Calculated properties

Q: What does optB88-vdW//rev-vdW-DF2 give for Cl elimination from adsorbed Si2Cl6 to adsorbed SiCl2SiCl3 on Si-terminated IrSi(011) (lattice axes b < a < c) carrying 10.2 P/nm² (1.57 nm² cell) (remark: the same calculation in rev-vdW-DF2 missed its lab check on clean surfaces' barriers; the saddle has no imaginary mode on a rigid slab; DFT didn't follow the whole path; it binds differently on the clean surface)?
A: The difference in gas-referenced transition-state energy between the covered and clean surfaces (covered − clean) is -0.07 eV.

Task: estimate the r2SCAN+rVV10//rev-vdW-DF2 result for the reaction Rh(EtCp)(chd)* → Rh(chd)* + (EtCp)* on Rh(111) precovered with 10.2 H per nm² (1.57 nm² cell, chd: 1,3-cyclohexadiene) (remark: the same calculation in rev-vdW-DF2 missed its lab check on clean surfaces' barriers; the clean surface's value is doubtful; DFT didn't follow the whole path; the saddle is mainly another motion than the bond's breaking; the slab's lower magnetic state isn't used).
Answer: difference in gas-referenced transition-state energy between the covered and clean surfaces (covered − clean) 0.33 eV

Q: What does RPBE//rev-vdW-DF2 give for the reaction CH3OH* → CH3* + OH* on Ru(0001) precovered with 1.9 chd per nm² (1.59 nm² cell, chd: 1,3-cyclohexadiene) (remark: a structure isn't fully relaxed; the clean surface's cell may differ in width)?
A: The difference in gas-referenced transition-state energy between the covered and clean surfaces (covered − clean) is -0.11 eV.

Q: What does optB88-vdW//rev-vdW-DF2 give for the elementary step CH3CH2I* → CH3CHI* + H* on C6H6-covered Mo(110) with 1.7 preadsorbed C6H6 per nm² (1.75 nm² cell) (remark: the same calculation in rev-vdW-DF2 missed its lab check on clean surfaces' barriers; the clean surface's value is doubtful; only an estimate, as no saddle converged; a reactant or product has no intact minimum; the clean surface's cell may differ in width; further bonds break past the saddle)?
A: The difference in gas-referenced transition-state energy between the covered and clean surfaces (covered − clean) is -0.11 eV.

Task: estimate the rev-vdW-DF2 result for the elementary step IrH(CO)4* → Ir(CO)4* + H* on CO-covered Ir(111) with 5.8 preadsorbed CO per nm² (1.03 nm² cell) (remark: this method missed its lab check on clean surfaces' barriers; the layer rearranges into a higher form than its reference, and a lower one may exist; only an estimate, as no saddle converged; the clean surface's value is doubtful).
Answer: difference in gas-referenced transition-state energy between the covered and clean surfaces (covered − clean) 1.03 eV

Q: What does rev-vdW-DF2 give for the reaction SiH2Cl2* → SiH2Cl* + Cl* on Si-terminated NbSi2(10-12) precovered with 7.8 CH3O per nm² (1.53 nm² cell) (remark: this method missed its lab check on clean surfaces' barriers; the surface itself rearranges; the layer rearranges into a higher form than its reference, and a lower one may exist; only an estimate, as no saddle converged; it binds differently on the clean surface; further bonds break past the saddle)?
A: The difference in gas-referenced transition-state energy between the covered and clean surfaces (covered − clean) is 1.95 eV.

Task: estimate the r2SCAN+rVV10//rev-vdW-DF2 result for the reaction PtCl2(CO)2* → PtCl2(CO)* + CO* on Si-terminated PtSi(011) (axes b < a < c) precovered with 5.7 Cl per nm² (1.58 nm² cell) (remark: the same calculation in rev-vdW-DF2 missed its lab check on clean surfaces' barriers; the saddle has no imaginary mode on a rigid slab; the surface itself rearranges; the layer rearranges into a higher form than its reference, and a lower one may exist; it binds differently on the clean surface; the clean surface's value is doubtful).
Answer: difference in gas-referenced transition-state energy between the covered and clean surfaces (covered − clean) 2.75 eV

Task: estimate the rev-vdW-DF2 result for the dissociation of adsorbed SiH3Cl into adsorbed SiH3 and adsorbed Cl on the Si-terminated (111) surface of NiSi2 precovered with 9.5 Cl per nm² (1.15 nm² cell) (remark: this method missed its lab check on clean surfaces' barriers; the surface itself rearranges; the layer rearranges into a higher form than its reference, and a lower one may exist; it binds differently on the clean surface).
Answer: difference in gas-referenced transition-state energy between the covered and clean surfaces (covered − clean) 2.45 eV

Q: What does r2SCAN+rVV10//rev-vdW-DF2 give for the reaction SiH2Cl2* → SiH2Cl* + Cl* on Ni/Si-terminated NiSi(111) precovered with 1.9 (EtCp) per nm² (1.54 nm² cell) (remark: the same calculation in rev-vdW-DF2 missed its lab check on clean surfaces' barriers; only an estimate, as no saddle converged; the clean surface's cell may differ in width; the clean surface's value is doubtful; it binds differently on the clean surface; the top lies below the separated reactants or products)?
A: The difference in gas-referenced transition-state energy between the covered and clean surfaces (covered − clean) is -0.37 eV.